tin(II) sulfate (Pnma, No. 62)
functional: hybrid DFT (HSE06)
remark: without LO-TO splitting
highest zone-center phonon frequency: 1271 cm⁻¹

NaClO3 (R3m)
functional: hybrid DFT (HSE06)
computed band gap: 6.54 eV

Mo2CuAl2B2 (Cmmm)
functional: DFT (r2SCAN)
shear modulus: 109 GPa
Young's modulus: 278 GPa

VGaAl$_{2}$ (I4/mmm, No. 139)
functional: DFT-PBEsol
phonon-limited resistivity at 300 K along the best direction: 22.04 μΩ cm
ratio of the highest to the lowest resistivity by direction: 1.24
phonon-limited resistivity at 77 K by Ziman's formula: 1.88 μΩ cm
rise of the phonon-limited resistivity with temperature at 300 K: 0.41 % per K
Drude lifetime of the electrons at 300 K: 80.3 fs
plasma energy in PBEsol: 1.61 eV

LiPH2Se2 (C2/m)
functional: r2SCAN+D4
holes' least distance to the next band, among the states near their edge: 0.35 eV
hole mass in the lightest direction: 0.45 mₑ
hole mass in the heaviest direction: 9.87 mₑ
holes' distance to the next band at their edge: 0.55 eV
ratio of the heaviest to the lightest hole mass within the layers: 11.2
hole mass in the lightest direction within the layers: 0.45 mₑ

K$_{3}$RhAs (P4/nmm, No. 129)
functional: DFT (r2SCAN)
density: 2.24 g/cm³
energy above competing phases: 27 meV/atom
cohesive energy: 2.52 eV/atom
states at Fermi level: 0.63 per eV per atom

ZnB2Se4 (I-4)
functional: hybrid DFT (HSE06)
computed band gap: 3.19 eV

Zr$_{5}$Sb$_{4}$ (P6$_{3}$/mcm, No. 193)
functional: PBEsol, Reuss's bound at 300 K
Reuss bulk modulus at 300 K by PBEsol: 113.5 GPa

Li$_{3}$Cu$_{2}$SbO$_{6}$ (C2/c, No. 15), compare: mixture
functional: DFT (LDA)
volume in LDA: 9.26 Å³ per atom
formation energy in LDA: -1.642 eV per atom
largest moment on an atom in LDA: 0.00 μB

CaMg2Rh (Cmcm)
functional: DFT (r2SCAN)
width of the hyperbolic range of photon energy: 0.00 eV
chroma C*: 3
lightness L*: 82
redness a*: 0.00
yellowness b*: 3
least plasma energy over polarisations: 3.98 eV

Y2Se3Br (C2/m)
functional: rev-vdW-DF2
formation energy: -1.77 eV per atom

LiScIn$_{2}$F$_{6}$ (Fm$\bar{3}$m, No. 225)
functional: an optimally tuned hybrid (PBE-based)
tuned share of exact exchange at short range: 58.6 %
spread of the Wannier function that it's tuned on: 1.98 Å²

Cs$_{2}$Sn(OH)$_{6}$ (R$\bar{3}$, No. 148)
functional: r2SCAN+rVV10
net magnetic moment: 0.00 μB per atom

potassium dititanate (C2/m, No. 12)
functional: hybrid DFT (HSE06)
net magnetic moment: 0.00 μB per atom

AgAuBr$_{2}$ (C2/m, No. 12)
functional: r2SCAN, averaged at 300 K
mean hole mass: 0.87 mₑ

CaRh6P4 (P-6m2), wavelength: 633, thickness: 10
functional: r2SCAN, from the optical spectrum
plasma energy of the free electrons: 2.90 eV

LiMg2Zr (Fm-3m)
functional: DFT (r2SCAN)
volume: 21.5 Å³ per atom

AuZn$_{4}$Ga$_{4}$ (I4/mmm, No. 139)
functional: r2SCAN, for the best-conducting or the mean polarisation
energy of the lowest plasmon for the best-conducting or the mean polarisation: 13.99 eV

Pd$_{5}$AlI$_{2}$ (I4/mmm, No. 139)
functional: DFT (r2SCAN)
share of sunlight that a flat surface absorbs: 50 %
plasmonic quality −ε1/ε2 at 633 nm: 0.00
reflectance at 633 nm: 57 %
transmittance of daylight through a film 10 nm thick: 26 %

Hf2O(PO4)2 (Cmce)
functional: DFT (r2SCAN)
formation energy: -3.12 eV per atom

AuScO$_{2}$ (R$\bar{3}$m, No. 166), temperature: 300
functional: DFT (r2SCAN)
lattice thermal conductivity in its best direction at 300 K by the Boltzmann equation in r2SCAN: 21.80 W/(m K)
mean lattice thermal conductivity with one isotope of each element at 300 K by the Boltzmann equation in r2SCAN: 17.59 W/(m K)
share of the heat-carrying phonons' scattering that is by four-phonon collisions at 300 K by the Boltzmann equation in r2SCAN: 14 %
free path beyond which half of the heat is carried at 300 K by the Boltzmann equation in r2SCAN: 41.9 nm

Lu2RuIn (P4/mmm)
functional: linear response in PBEsol
electron-phonon coupling λ: 0.23

Cs2HfSeS2 (Cmcm)
functional: r2SCAN+rVV10
net magnetic moment: 0.00 μB per atom

copper tungsten sulfide (P$\bar{4}$2m, No. 111)
functional: r2SCAN+rVV10, averaged at 300 K
mean hole mass: 1.20 mₑ

LaErS$_{3}$ (Pnma, No. 62), temperature: 300
functional: Boltzmann equation in PET-OMat, on a structure that the potential relaxed and DFT didn't
mean lattice thermal conductivity at 300 K by the Boltzmann equation in a learned potential: 1.19 W/(m K)
mean lattice thermal conductivity with one isotope of each element at 300 K by the Boltzmann equation in a learned potential: 1.19 W/(m K)
mean width of the phonons, as a share of their frequency, at 300 K by the Boltzmann equation in a learned potential: 4.2 %
share of the lattice thermal conductivity that is tunnelling between modes at 300 K by the Boltzmann equation in a learned potential: 20 %
share of the heat-carrying phonons' scattering that is by four-phonon collisions at 300 K by the Boltzmann equation in a learned potential: 14 %
free path beyond which half of the heat is carried at 300 K by the Boltzmann equation in a learned potential: 8.1 nm

CuZnSb (F$\bar{4}$3m, No. 216)
functional: hybrid DFT (HSE06)
volume: 19.6 Å³ per atom

SrPbI4 (P2/c)
functional: r2SCAN+rVV10
volume: 42.2 Å³ per atom

NaZr$_{2}$Pt$_{3}$Sb$_{3}$ (Imm2, No. 44)
functional: r2SCAN+rVV10
net magnetic moment: 0.00 μB per atom

Bi$_{2}$InAlSe$_{5}$ (R3m, No. 160)
functional: optB86b-vdW
formation energy: -0.47 eV per atom

lithium iron dioxide (Fd$\bar{3}$m, No. 227)
functional: r2SCAN+U
formation energy: -1.92 eV per atom
experiment: LiFeO2 (cubic, Fm-3m): formation enthalpy = -769 kJ/mol (298 K)

LaMgNi$_{3}$Cu (R3m, No. 160)
functional: DFT (r2SCAN)
net magnetic moment: 0.00 μB per atom

BaSrSb$_{3}$ (Imm2, No. 44)
functional: r2SCAN+rVV10
net magnetic moment: 0.00 μB per atom